DFT results

optB88-vdW gives Ni4SiGe3 (space group Pm) (-1% uniaxial strain along [001]) a D(E) averaged from about 0.2 eV below to about 0.2 eV above E_F of 0.279 states/eV per atom.

vdW-DF2 gives Cs (space group No. 229) (-2.4% [001] uniaxial strain) a D(E) averaged from about 0.2 eV below to about 0.2 eV above E_F of 0.971 states/eV per atom and an average v_F of 6.459 10⁵ m/s.

WC predicts that a sheet of ZrSnSe4 (+1% uniaxial strain along a shortest lattice vector) has a D(E) averaged from about 0.2 eV below to about 0.2 eV above E_F of 0.207 states/eV per atom.

DFT (LDA) predicts that Ir₃In (space group No. 221) has a D(E) averaged from about 0.2 eV below to about 0.2 eV above E_F of 1.055 states/eV per atom.

DFT (LDA) gives Ni3Au3Sn2 (space group Pm) a D(E) averaged from about 0.2 eV below to about 0.2 eV above E_F of 0.481 states/eV per atom.

optB88-vdW gives AuO2 (space group Fmmm) (+3% biaxial strain in the (001) plane) a D(E) averaged from about 0.2 eV below to about 0.2 eV above E_F of 0.866 states/eV per atom and an average v_F of 2.390 10⁵ m/s.

DFT-PBEsol gives Sb (space group No. 221) (pressurized to 6 GPa) a D(E) averaged from about 0.2 eV below to about 0.2 eV above E_F of 0.452 states/eV per atom and an average v_F of 16.30 10⁵ m/s.

DFT-PBEsol gives MoCoSi (space group No. 216) a D(E) averaged from about 0.2 eV below to about 0.2 eV above E_F of 1.361 states/eV per atom, an average v_F of 1.880 10⁵ m/s, a spin polarization around the Fermi energy of 29.90 % and a max. atomic spin moment m_s of 0.296 μ_B.

LAK predicts that TiMo₃CN₃ (space group No. 156) (biaxial ε_∥ = +0.8%, (0001) plane) has a D(E) averaged from about 0.2 eV below to about 0.2 eV above E_F of 0.322 states/eV per atom.

PW91 predicts that Zr₂CS MAX phase has a D(E) averaged from about 0.2 eV below to about 0.2 eV above E_F of 0.207 states/eV per atom.

revPBE predicts that ZrN (space group No. 194) (biaxial ε_∥ = +2.25%, (101̄0) plane) has a D(E) averaged from about 0.2 eV below to about 0.2 eV above E_F of 0.303 states/eV per atom.

DFT (r2SCAN) predicts that NbSi₂CGe₂ (space group No. 156) has a D(E) averaged from about 0.2 eV below to about 0.2 eV above E_F of 0.351 states/eV per atom.

AM05 predicts that Pb₂SnNbO₆ (space group No. 123) (pressurized to 5 GPa) has a D(E) averaged from about 0.2 eV below to about 0.2 eV above E_F of 0.337 states/eV per atom.

DFT-PBE gives B2 ScAl (space group Pm-3m) a D(E) averaged from about 0.2 eV below to about 0.2 eV above E_F of 0.404 states/eV per atom and an average v_F of 4.513 10⁵ m/s.

DFT (r2SCAN) gives A15 Nb₃Pt (space group No. 223) (biaxial ε_∥ = +2%, (001) plane) a D(E) averaged from about 0.2 eV below to about 0.2 eV above E_F of 1.215 states/eV per atom, a strain energy E_s of 17.81 meV atom⁻¹ and an average of the two in-plane principal stresses (tension taken as positive) of 8.322 GPa.

DFT (r2SCAN) predicts that BaHfZn2 (space group P4/mmm) (+2% uniaxial strain along [110]) has a D(E) averaged from about 0.2 eV below to about 0.2 eV above E_F of 0.559 states/eV per atom and a σ (uniaxial, tension positive) of 1.842 GPa.